{"formula": "CaGe(BO3)2", "sg": "C2/c", "xc": "r2SCAN", "stiffness coefficient c11 [GPa]": 204, "stiffness coefficient c12 [GPa]": 148, "stiffness coefficient c13 [GPa]": 99.3, "stiffness coefficient c22 [GPa]": 318, "stiffness coefficient c23 [GPa]": 81.6, "stiffness coefficient c33 [GPa]": 177}
{"formula": "Mg3CdO4", "sg": "Pmn21", "xc": "r2SCAN", "stiffness coefficient c11 [GPa]": 180, "stiffness coefficient c12 [GPa]": 99.4, "stiffness coefficient c13 [GPa]": 93.0, "stiffness coefficient c22 [GPa]": 179, "stiffness coefficient c23 [GPa]": 91.9, "stiffness coefficient c33 [GPa]": 158}